First-principles data

Ag2 Al4 La3 (1 1 0) surface (space group C2/m), 8.5 Å thick by DFT (PBEsol) → work function 3.36 eV
rutile germania by r2SCAN meta-GGA → unit-cell parameter a 4.414 angstrom, unit-cell edge length c 2.878 angstrom, density 6.197 g/cc, nearest-neighbor distance averaged over all atoms 1.881 angstrom, shortest interatomic contact 1.881 angstrom [experimental value: a = 4.394, c = 2.852 Å (rutile), density = 6.239 g/cm³ (α, tetragonal, 293 K)]
alpha-zinc silicate by HSE06 hybrid DFT → reciprocal of the direction-averaged inverse hole effective mass 2.934 mₑ
In4GaAl2N7 (space group Cm), Hg substituting for In (site 1 of 4), 1 in 8 by HSE06 hybrid DFT (remark: doubtful) → calculated max. energy gap near E_F 0.494 eV, net μ_spin per cell 0.000 μB, largest local spin magnetic moment μ_spin 0.213 μB
Mg5 Sr1 (space group P6/mmm), Ca_Sr center, 1 out of 12 by r2SCAN meta-GGA → average DOS within approximately ±0.4 eV of the Fermi level 0.544 states/eV per atom
CaTiF6 (space group C2/m), (010) surface, 11.6 Å film by r2SCAN meta-GGA → calculated E_gap 4.33 eV
Co3 Mo1 Si5 (space group P3m1) by DFT (PBEsol) → cell volume per atom 13.0 Å³ per atom
SrRuSb2 (space group P4/nmm), (100) surface, 4.4 Å film by r2SCAN meta-GGA → valence band maximum below the vacuum level 4.25 eV
Al1 Fe2 Hf2 In1 Ir1 Rh1 (space group I212121) by rev-vdW-DF2 (remark: doubtful: it includes the strain energy of another functional's geometry) → energy of mixing ΔE_mix (reference states: Hf2Fe2IrRhAl2 and Hf2Fe2IrRhIn2, both in space group P-4m2) 3.017 meV atom⁻¹
Fe1 In3 Ir4 O14 (space group R-3m) by r2SCAN meta-GGA (remark: doubtful) → cell volume per atom 11.2 Å³ per atom
manganese aluminum (MnAl) (space group Pm-3m), Pt_Al center, 1 out of 16 by HISS → average DOS within approximately ±0.4 eV of the Fermi level 0.265 states/eV per atom, degree of spin polarisation around E_F -42.92 %, net μ_spin per cell 60.78 μB, largest local spin magnetic moment μ_spin 4.023 μB
TiAl3-type TaPd3, Ti_Ta center, 1 out of 9 by DFT (PBEsol) → ΔE_sub -0.59 eV